Computed values

Q: What does r2SCAN meta-GGA give for a Zn atom (bonded to 4 O; 3.56 Å from the defect) at an O vacancy holding one H (charge +1; as H on metal; the missing O was bonded to 1 In and 2 Ga; nearest metals Ga at 1.7 Å, Ga at 2.2 Å, In at 2.3 Å, In at 3.0 Å and Zn at 3.4 Å) in a-In–Ga–Zn–O with cation ratio In:Ga:Zn = 2:1:1 (remark: not checked against measurements; a learned potential made the glass; without the cell's charged background, about 0.2 eV higher per unit of positive charge; with the core hole its sign may differ)?
A: The Zn 1s binding energy shift without final-state effects, relative to the Zn average in the defect-free film is -0.23 eV and the initial-state Zn 1s core-level binding energy shift relative to the same atom in the defect-free structure is 0.02 eV.